DFT results

| Compound | Case | Functional | Remark | Core-level C 1s binding energy (from the vacuum level of the adsorbate-free surface, calibrated to one measured line) [eV] |
|---|---|---|---|---|
| hydroxylated α-Al₂O₃ (0001) facet with bridge-bonded OH at a surface concentration of 15.3/nm² | C atom (in a molecule with no bond to the surface; bonded to 2 H and 2 C; one of 2 alike) of intact adsorbed trimethyl(pyrrolidino)silane, coverage 0.73 per nm² | HSE06 ΔSCF on r²SCAN+rVV10 geometries | its lab check passed, but had no case like this | 289.52 |
| α-cristobalite SiO₂(101) at a surface chlorine coverage of 4.9 nm⁻² | C atom (in CH3AlCl; bonded to 3 H and Al) of reacted AlMe2Cl (split into CH3AlCl2 (with Cl from the slab, on Cl) and CH3 (on Si)), coverage 0.61 per nm² | PBEsol ΔSCF on r²SCAN+rVV10 geometries | its lab check passed, but had no case like this; other products may be lower | 289.16 |
| OH-terminated m-HfO₂(-111) (terminal OH: 2.3 nm⁻², bridging OH: 2.3 nm⁻²) | C atom (bonded to 3 H and O; C-O 1.43 Å; one of 3 alike) of intact adsorbed Ti(OMe)4, coverage 0.76 per nm² | PBEsol ΔSCF on r²SCAN+rVV10 geometries | its lab check passed, but had no case like this; a bond of the surface opens | 291.71 |
| clean β-Si₃N₄(10-10) slab | C atom (in C6H17HfN3; bonded to 2 H and N, and to N of the surface) of reacted Hf(NMe2)4 (split into C6H17HfN3 (on N and Si), H (on N) and C2H6N (on Si)), coverage 0.76 per nm² | r²SCAN ΔSCF on r²SCAN+rVV10 geometries | its lab check passed, but had no case like this; other products may be lower | 292.34 |